[r2SCAN+rVV10 on rescaled r2SCAN geometries] NbC in Fm-3m, neutral C vacancy, removed C referred to the pure element (remark: not checked against measurements; the defect's cell may have distorted, which slightly raises its energy): E_f = 0.27 eV
[r2SCAN+rVV10 on rescaled r2SCAN geometries] tungsten carbide (WC) in P-6m2, hexagonal, neutral missing W atom, W chemical potential set to that of the pure element (remark: not checked against measurements): E_f = 6.64 eV
[PBEsol on rescaled r2SCAN geometries] tantalum carbide (TaC) in Fm-3m, cubic, neutral missing C atom, C chemical potential set to that of the pure element (remark: not checked against measurements): E_f = 0.39 eV
[r²SCAN] dititanium nitride (Ti2N) in P42/mnm, tetragonal, neutral missing Ti atom, Ti chemical potential set to that of the pure element (remark: not checked against measurements): E_f = 3.83 eV
[PBEsol on rescaled r2SCAN geometries] osmium (Os) in P63/mmc, hexagonal, neutral vacancy (remark: not checked against measurements): E_f = 3.55 eV
[r²SCAN] Ti2CN in I41/amd, tetragonal, neutral missing Ti atom, Ti chemical potential set to that of the pure element (remark: not checked against measurements): E_f = 5.58 eV
[PBEsol on rescaled r2SCAN geometries] titanium carbide (TiC) in Fm-3m, cubic, neutral missing C atom, C chemical potential set to that of the pure element (remark: not checked against measurements): E_f = 0.69 eV
[r²SCAN] cobalt aluminide (CoAl) in Pm-3m, cubic, neutral missing Co atom, Co chemical potential set to that of the pure element (remark: not checked against measurements; run without spin, though r2SCAN would give the crystal moments): E_f = 1.02 eV
[r²SCAN] cobalt monosilicide (CoSi) in P213, cubic, neutral missing Si atom, Si chemical potential set to that of the pure element (remark: not checked against measurements): E_f = 2.75 eV
[r2SCAN+rVV10 on rescaled r2SCAN geometries] Al3Ru2 in I4/mmm, tetragonal, neutral missing Ru atom, Ru chemical potential set to that of the pure element (remark: not checked against measurements): E_f = 2.72 eV
[PBEsol on rescaled r2SCAN geometries] TiAlN2 in I41/amd, neutral Al vacancy, reconstructed, with one Ti atom moved from its own site to a site of Al, removed Al referred to the pure element (remark: not checked against measurements): E_f = 1.53 eV
[r²SCAN] zirconium diboride (ZrB2) in P6/mmm, hexagonal, neutral missing B atom, B chemical potential set to that of the pure element (remark: not checked against measurements): E_f = 3.21 eV
[PBEsol on rescaled r2SCAN geometries] Ni2Al3 in P-3m1, neutral Ni vacancy, removed Ni referred to the pure element (remark: not checked against measurements): E_f = 2.06 eV
[r²SCAN] tungsten disilicide (WSi2) in I4/mmm, tetragonal, neutral missing Si atom, Si chemical potential set to that of the pure element (remark: not checked against measurements; vacancy energies converge slowly with the cell's size in this crystal): E_f = 1.92 eV
[r²SCAN] scandium trialuminide (Al3Sc) in Pm-3m, cubic, neutral missing Al atom, Al chemical potential set to that of the pure element (remark: not checked against measurements): E_f = 1.53 eV
[r²SCAN] ZrN in Fm-3m, neutral Zr vacancy, removed Zr referred to the pure element (remark: not checked against measurements): E_f = 2.49 eV